First-principles data

With PBE+U, we obtain for TaVO5 [P2/m, No. 10] a theoretical band gap of 1.33 eV.
With HSE06@PBE, we obtain for a GeSi2(11-20) slab [P3m1, No. 156] (H-terminated 3.9 Å slab) a theoretical band gap of 2.84 eV.
Calculations on the (010) surface of Cd3Se2S [Cmc21] (11.0 Å film) with HSE06@PBE yield a theoretical band gap of 2.04 eV.
Calculations on a Hf3C2N(001) slab [I4/mmm, No. 139] (thickness t = 6.9 Å) with DFT-r2SCAN yield a theoretical band gap of 0.00 eV.